Computed values

SrRhIrSn2 (P4/nmm) was studied in r²SCAN, where its field gradient Vzz (Rh) equals 2.10 ×10²¹ V/m².